6-layer WS$_2$ with the layer registry AbA/BcB/AbA/CaC/AbA/BcB, site order: bottom to top, uppercase = anion
functional: rev-vdW-DF2 with spin-orbit coupling
remark: not checked against measurements
ΔV (electrostatic potential averaged over atomic sites, layer 2 − layer 1, counted from the bottom): -50.6 mV
ΔV (electrostatic potential averaged over atomic sites, layer 3 − layer 2, counted from the bottom): 59.7 mV
ΔV (electrostatic potential averaged over atomic sites, layer 4 − layer 3, counted from the bottom): 60.2 mV
ΔV (electrostatic potential averaged over atomic sites, layer 5 − layer 4, counted from the bottom): -60.3 mV
ΔV (electrostatic potential averaged over atomic sites, layer 6 − layer 5, counted from the bottom): -68.4 mV